Calculated properties

Formula, Functional, Calculated bandgap [eV]
K2NiF4-type Ba2O4Ru, DFT-LDA, 0.00